First-principles data

the gas-phase ion-pair formation e⁻ + Ta(NtBu)(NMe2)2 → Ta(NtBu)(NMe2)⁺ + NMe2⁻ + e⁻ / B2GP-PLYP-D3(BJ)//ωB97X-D3(BJ) (remark: not checked against measurements) / thermochemical threshold at 0 K 9.43 eV
surface reaction cyclo[CH(O)CH₂CH₂CHCHCH₂CH₂CH](ads) → cod(ads) + O(ads) on Cu(111), cod: 1,5-cyclooctadiene / rev-vdW-DF2 (remark: this method missed its lab check) / activation barrier relative to the adsorbed reactant 0.75 eV
a-In–Ga–Zn–O with cation ratio In:Ga:Zn = 5:1:3, Ga atom (neighbours O at 1.89, 1.89, 1.99 and 2.02 Å; H at 1.71 Å; nearest metal In at 3.01 Å; 1.71 Å from the defect) at an O vacancy holding one H (charge +1; as H on metal; the missing O was bonded to 1 Ga and 2 Zn; nearest metals Ga at 1.8 Å, Zn at 2.0 Å, Zn at 2.3 Å, Zn at 2.9 Å and Zn at 3.2 Å) / r2SCAN ΔSCF (remark: not checked against measurements; a learned potential made the glass; without the cell's charged background, about 0.2 eV higher per unit of positive charge) / Ga 2p core-level binding energy shift relative to the Ga average in the defect-free film 0.60 eV
hydroxyl-covered monoclinic HfO₂(1̄11) with OH densities of 2.3 nm⁻² (terminal) and 2.3 nm⁻² (bridging), surface O atom (bonded to O and 3 Hf; 1.4 Å below the adsorbate-free surface's top heavy atom) beside reacted F2 (split into 2 × F (on Hf)), adsorbed at an areal density of 0.76/nm² / PBEsol ΔSCF on r2SCAN+rVV10 geometries (remark: its lab check passed, but had no case like this; other products may be lower; less sure, as electrons probably drifted into a level that the hole pulls down) / O 1s binding energy (referenced to the vacuum level of the adsorbate-free surface, calibrated to one measured line) 538.24 eV / O 1s BE shift from the substrate signal 2.89 eV
SiO₂ on the (0001) and (000-1) surfaces of 4H-SiC, O atom (bonded to 2 Si at 1.59 to 1.63 Å with an angle of 127°; 1.6 Å from the defect's centre; 2.8 Å into the amorphous SiO2 from the interface at the Si face (0001) of 4H-SiC) at a Si dangling bond (backed by three O) (charge +1; 4.3 Å into the amorphous SiO2 from the interface at the Si face (0001) of 4H-SiC) in a stack / PBEsol ΔSCF on HSE06 geometries (remark: atoms' shifts narrowly missed their lab check; one small model of the interface) / O 1s core-level shift with respect to the mean binding energy in the interior of a-SiO₂ without the defect 1.25 eV / initial-state term of the O 1s XPS chemical shift, measured from the mean peak position within the amorphous SiO₂ layer of the model without the defect 1.42 eV / final-state shift ΔEFS(O 1s) vs. the mean line inside a-SiO₂ without the defect -0.17 eV
a shorted capacitor of polar (Pca21) Hf0.5Zr0.5O2 (001) between O-ended RuO2(100) electrodes, 8 cation planes thick, ordered alloy, rutile RuO2 strained to fit the film, abrupt single-domain model, polarization counted from cubic fluorite / PBEsol with a finer k-mesh on r2SCAN+rVV10 geometries (remark: the same calculation in r2SCAN+rVV10 missed its lab check; sensitive to spin; includes any change in the interface's bonding) / electron barrier change ΔΦn upon polarization switching (away from the electrode minus toward it) 1.45 eV
vapor-phase conversion of TiF₄ and SiH₂I₂ into TiF₃I and SiH₂FI by exchange of ligands / ωB97X-D3(BJ) / entropy of activation at 298 K with respect to the free reactants (singlet channel, 1 bar standard state) -161.5 J/(mol K) / ΔZPE‡ (singlet, relative to separated reactants) 3.5 kJ mol⁻¹
a-In–Ga–Zn–O with cation ratio In:Ga:Zn = 4:1:1, In atom (bonded to 6 O at 2.12 to 2.33 Å), pristine, quenched model 2 / r2SCAN with semicore states (remark: such values missed their lab check, which had only other elements; a learned potential made the glass) / ¹¹⁵In quadrupolar coupling constant C_Q 159 MHz